{"compound": "an intermediate of the gas-phase oxidative addition RhCp + Si2H6 → Rh(SiH3)2Cp", "system": "triplet, with both the old and the new bonds", "method": "r2SCAN-D4//ωB97X-D3(BJ)", "remark": "not checked against measurements", "enthalpy at 298 K with respect to the infinitely separated reactants [kJ/mol]": -176.4}
{"compound": "an extra Cl atom in amorphous Ti37Al27C36", "system": "in one cell, at the most stable site, with nearby atoms Ti 2.45, Ti 2.48, Ti 2.57 Å away, without zero-point energy", "method": "RPBE on rescaled r2SCAN geometries", "remark": "not checked against measurements; a site's energy may be too low, if the glass itself settled; a most stable site has a host atom moved to another place, and a lower one may have been missed; a learned potential made the glass", "dissolution energy per atom from gaseous Cl2 at the most stable site [eV]": -0.03}
{"compound": "EtOH adsorbed on fluorinated wurtzite ZnO(10-10), with 11.9 F per nm²", "system": "molecularly adsorbed at 0.75 per nm²", "method": "rev-vdW-DF2//r2SCAN+rVV10", "remark": "not checked against measurements; the surface is metastable, as it has a lower form", "binding energy to the surface (negative if bound) [eV]": -0.93}
{"compound": "amorphous SiO2 surface with 4.1 OH groups per nm²", "system": "band of the Si-O stretch of O bonded to Hf and Si (mixed with the Si-O stretch of OH bonded to Si; motion of the slab's own bonds; one mode per cell) at the reacting site before the step O-H* + O-Hf(C5H5)(NMe2)2* → (O)2Hf(C5H5)(NMe2)* + HNMe2 (earlier: HfCp(NMe2)3 binds at O-H and loses NMe2 as HNMe2), 1.5 nm² supercell", "method": "DFT (PBEsol)", "remark": "not checked against measurements; one small patch, and a learned potential made the glass", "IR intensity per cell with the field normal to the surface [km/mol]": 62}
{"compound": "a 2-atom W cluster on monolayer 1T-PtSe2", "system": "lowest form found, unreacted with the surface", "method": "r2SCAN+rVV10", "remark": "this method missed its lab check; rests on an intact structure that is metastable against reacting with the surface; the flat form isn't level", "formation energy per atom with respect to bulk metal [eV]": 4.95, "E_b = (E_slab + n E_atom − E_cluster/slab)/n [eV]": 3.40}
{"compound": "individual Sn atom on a free-standing 1H-WSe2 monolayer in which O occupies one Se site of the upper Se plane", "method": "HSE06+rVV10 on r2SCAN+rVV10 geometries", "remark": "the same calculation in r2SCAN+rVV10 missed its lab check", "maximum binding energy over all sites, relative to the free atom (positive = bound) [eV]": 1.16, "saddle-point energy for permeation relative to the free atom [eV]": 3.44, "energy change from an adatom on the pristine sheet to the most stable site [eV]": -0.18, "E_TS for penetration vs. adatom on the pristine sheet [eV]": 4.42}
{"compound": "Si at the coincidence interface of Rh(111) with N-terminated TiN(111)", "system": "one solute atom per 1.00 nm², matched at 16:13 surface cells, rotated by 13.9°, TiN strained by -0.4% and -0.4%", "method": "r2SCAN meta-GGA", "remark": "not checked against measurements; an idealized interface, with no sites tried inside the TiN; the host has moments that may be an artifact", "free-surface segregation energy of a solute from a substitutional site in bulk Rh to the TiN fracture surface (negative if bound) [eV]": -0.24}
{"compound": "RuLaGe", "space_group": "P4/nmm", "system": "cell and coordinates from the r²SCAN meta-GGA", "method": "DFT (PBEsol)", "mean Fermi velocity v_F [×10⁵ m/s]": 3.36}
{"compound": "the gas-phase reaction SiF3Br → SiF2Br + F", "method": "a collision-limit estimate on CCSD(T)//PBE0-D3(BJ)", "remark": "not checked against measurements", "log10 of an upper bound on the high-pressure rate constant in s⁻¹ at 200 °C": -55.6, "log10 of an upper bound on the high-pressure rate constant in s⁻¹ at 300 °C": -42.8, "log10 of an upper bound on the high-pressure rate constant in s⁻¹ at 400 °C": -33.7}
{"compound": "gas-phase dissociative ionization e⁻ + Sn(allyl)Cl3 → Sn(allyl)Cl2 + Cl⁺ + 2 e⁻", "method": "PBE0-D3(BJ)//ωB97X-D3(BJ)", "remark": "not checked against measurements", "thermochemical threshold at 0 K [eV]": 16.49}
{"compound": "amorphous phase of In-Ga-Zn-O with 2:1:1 cation stoichiometry", "system": "O atom (bonded to 3 In; 3.82 Å from the defect) at interstitial H (charge -1; as H on metal; nearest metals Ga at 1.6 Å, Zn at 2.4 Å, In at 2.7 Å, In at 3.3 Å and In at 3.3 Å)", "method": "r2SCAN meta-GGA", "remark": "not checked against measurements; a learned potential made the glass; usually not the lowest form at this charge; without the cell's charged background, about 0.2 eV higher per unit of positive charge; with the core hole its sign may differ", "O 1s BE shift (initial state only) vs. mean O BE of the defect-free film [eV]": 0.29, "O 1s binding energy shift in the initial-state approximation, relative to the same atom without the defect [eV]": -0.07}
{"compound": "silicon", "system": "interstitial potassium (K_i) diffusion, path: the lowest for long-range travel, charge +1", "method": "DFT (PBEsol)", "barrier height for migration [eV]": 1.37}